Compound & Space group & Case & Method & Remark & Result \\
\hline
Y5B & R-3m & - & r2SCAN meta-GGA & - & heat of formation 0.03 eV/atom \\
PtIrCaSiGe & Pmm2, #25 & m/n superlattice, m = 1, n = 1 & SevenNet-0 (machine-learned potential) & - & VRH shear modulus G 22.26 GPa; E_VRH 63.10 GPa; highest Gamma-point phonon wavenumber of the calculated cell 355.8 cm^-1; polycrystalline Poisson's ratio ν (Hill average) 0.417; polycrystalline longitudinal sound velocity 4.015 km/s; shear sound speed (polycrystalline) 1.515 km/s \\
Ta-Rh-Cu compound Ta2RhCu5 & Amm2, #38 & - & vdW-DF & - & electronic density of states near the Fermi level (within about 0.4 eV) 0.730 states/eV per atom \\
Co-Ag-Al compound Co2AgAl & P4/mmm, #123 & - & MACE-MPA-0 (machine-learned potential) & - & heat of formation 0.07 eV/atom \\
La2AuZnGe2 (lanthanum gold zinc germanide) & P-6m2, #187 & - & PET-MAD-S 1.6 (machine-learned potential) & - & VRH shear modulus G 40.37 GPa; E_VRH 101.5 GPa; elastic constant C11 140.3 GPa; elastic constant C12 52.07 GPa; elastic constant C13 40.44 GPa; elastic constant C33 94.52 GPa \\
Sr-Pd-Al compound SrPd2Al & Pmmn, #59 & - & BEEF-vdW & doubtful: it includes the strain energy of another functional's geometry & heat of formation -0.74 eV/atom \\
Pt-Ni compound PtNi3 & P63/mmc, #194 & - & r2SCAN meta-GGA & - & unit-cell edge length a 5.147 Å; lattice constant c 4.168 Å; volumetric mass density 12.89 g/cm3; nearest-neighbor distance averaged over all atoms 2.531 Å; mean bond length at the Pt site for 12-fold coordination 2.576 Å \\
NiCoPdPt3Si3Ge3 & Pm, #6 & m/n superlattice, m = 1, n = 1 & r2SCAN meta-GGA & - & electronic density of states near the Fermi level (within about 0.4 eV) 0.169 states/eV per atom \\